Simulation summary

We ran r2SCAN on tetragonal KAu2Cd4 [P42/mnm] and found that its rigidity modulus is 18 GPa and its elastic modulus is 47 GPa.

We ran r2SCAN+rVV10 on the (20-1) surface of InSb15Br48 [Cm] (remark: may be polar) and found that its E_surf is 0.19 J m-2.

When orthorhombic ZrTi2O [Cmmm] is calculated with r2SCAN, the theoretical density is 5.69 g/cm³, the energy relative to competing phases is -33 meV/atom, the energy of cohesion is 6.03 eV/atom and the electronic DOS g(EF) is 0.57 per eV per atom.

When D023 ZrAl3 [I4/mmm] is calculated with r2SCAN, the theoretical density is 4.15 g/cm³, the energy relative to competing phases is -70 meV/atom, the energy of cohesion is 4.64 eV/atom and the electronic DOS g(EF) is 0.24 per eV per atom. Experiment gives it a density of 4.1 g/cm³ (tetragonal).

We ran HSE06 on monoclinic Pb3Bi(PO4)3 [Cc] and found that its formation energy from the elements is -1.96 eV/atom.

When a cubic ordered CdTe0.25S0.75(110) slab [P-43m] (atoms: as cut) is calculated with r2SCAN+rVV10, the ionisation energy I at the semilocal level is 5.32 eV and the depth of the conduction band minimum below the vacuum level in semilocal DFT is 4.22 eV.

We ran r2SCAN on monoclinic Co3Ni5 [P2/m] (remark: 69% if the elements aren't told apart) and found that its percentage of total facet area from the dominant form in the equilibrium morphology is 35 %.

We ran r2SCAN on rhombohedral RbZr2Sb3O12 [R-3c] and found that its ε_STH − ε_VBM is 2.65 eV and its self-trapping energy for holes is 1.038 eV.

We ran r2SCAN+U+rVV10 on triclinic Mn7As10O18Br8 [P-1] and found that its calculated bandgap energy is 2.44 eV.

We ran BEEF-vdW, on RPBE's structures on an orthorhombic Na3PdAs3(010) slab [Pnma] (slab: large) (remark: relaxed again to a volume 9% larger than its try's) and found that its ΔE_OH* (BEEF-vdW) is -0.70 eV, its ΔE_OOH* (BEEF-vdW) is 2.35 eV and its BEEF-vdW adsorption energy difference (OH minus OOH) is -3.05 eV.

When a tetragonal WSi(110) slab [P4/nmm] (slab: large) is calculated with BEEF-vdW, on RPBE's structures, the ΔE_CO* (BEEF-vdW) is -1.65 eV.

When orthorhombic Ag2SnSe2S [Cmc21] is calculated with r2SCAN+rVV10, the rigidity modulus is 11 GPa and the elastic modulus is 31 GPa.

We ran r2SCAN+U on tetragonal Ba2NpMoO6 [I4/m] and found that its magnetization M is 0.00 μB/atom.

When cubic Sm3ErO6 [Ia-3] is calculated with r2SCAN, the cell volume per atom is 15.8 Å³/atom.

We ran r2SCAN on a cubic Mn2FeCo(331) slab [F-43m] and found that its E_surf is 2.03 J m-2.

We ran r2SCAN+U on a monoclinic SrFeTeO6(001) slab [C2] and found that its H2O adsorption energy at a metal or metalloid cation site is -1.14 eV, its NH3 adsorption energy at a metal or metalloid cation site is -0.55 eV and its ΔΔE_ads(H2O − NH3) at a metal/metalloid ion site is -0.58 eV.

We ran HSE06 on monoclinic Ga4SnO8 [C2/m] and found that its calculated minimum direct band gap is 4.09 eV and its calculated electronic band gap Eg with SOC included is 4.05 eV.

When Bi3GaNb12O36 [Cm] is calculated with r2SCANh, the calculated electronic band gap Eg with SOC included is 3.61 eV, the theoretical density is 5.94 g/cm³ and the energy relative to competing phases is 46 meV/atom.

When orthorhombic Hf2Zr2O [Cmce] is calculated with RPBE, the H adsorption energy (RPBE) is -1.17 eV.

When the H_{i} defect in monoclinic YTa3N6 [P21/m] is calculated with the study of a defect (r2SCAN, against HSE06's band edges), the E_form (mid-gap Fermi level, growth conditions favoring the defect) is 0.19 eV.

We ran PBEsol on orthorhombic CaTi2SnO6 [Amm2] and found that its rigidity modulus is 49 GPa and its elastic modulus is 125 GPa.

We ran r2SCAN, against HSE06's band edges on the Br_{i} defect in cubic ordered In0.75Al0.25P [P-43m] and found that its donor ionisation energy (EC − ED) is 0.72 eV and its distance of the deepest charge transition level from the closer band edge is 0.72 eV.

When monoclinic RbSbS3 [P21] is calculated with HSE06, the calculated bandgap energy is 2.48 eV.

We ran r2SCAN+rVV10 on monoclinic Cs3Bi7Se12 [Cm] and found that its magnetization M is 0.00 μB/atom.